formula & space group & case & method & remark & result \\
\hline
TiNiGe & P4/nmm & neutral Ni vacancy, 24-atom cell & r2SCAN meta-GGA & - & density of states within about 0.4 eV of the Fermi level 0.545 states/eV per atom \\
monoclinic PtIrBaS₄O₂ & C2, No. 5 & - & DFT (PBEsol) & - & volume 20.0 Å³/atom \\
Zn₅Mn₂ & - & (001) slab, approximately 10 Å in thickness, {11-23}-oriented in the parent hexagonal frame, nickel in place of the outermost manganese & r2SCAN meta-GGA & doubtful & work function 4.29 eV \\
D022 TaAl3 & I4/mmm & V substituting for Ta, 1 in 9 & HSE06 hybrid DFT & - & density of states within about 0.4 eV of the Fermi level 0.128 states/eV per atom \\
triclinic Pd₈Si₂P & P1̄, No. 2 & - & HSE06 hybrid DFT & - & density of states within about 0.4 eV of the Fermi level 0.248 states/eV per atom \\
tetragonal Bi₂SnMg & I4̄2d, No. 122 & Pb_Sn, 25% Pb doping & vdW-DF-cx & - & calculated gap between filled and empty levels 0.000 eV \\
orthorhombic In₆Ti₅(001) & Immm, No. 71 & film thickness 19.8 Å & r²SCAN+D3(BJ) & - & work function 3.97 eV \\
Sr3ZrAl2O9 & P-3m1 & Sn substituting for Al, 1 in 4 & rev-vdW-DF2 & - & density of states within about 0.4 eV of the Fermi level 0.495 states/eV per atom \\
Sc2Mn3Fe & P63/mmc & - & DFT (PBEsol) & - & density of states within about 0.4 eV of the Fermi level 1.120 states/eV per atom; spin polarisation near the Fermi level 3.55 %; largest spin moment on one atom 0.973 μB \\
rhombohedral In₂S₂Se & R3̄m, No. 166 & - & DFT (PBEsol) & - & calculated smallest direct gap 0.667 eV \\
tetragonal TaGdNaKO₅ & P4/nmm, No. 129 & F_O (4-fold site), site fraction 1/20 & DFT (PBEsol) & - & substitution energy 0.72 eV \\
Ba3SrCu2Si4O14 & Cm & - & HSE06 hybrid DFT & - & calculated band gap 3.58 eV \\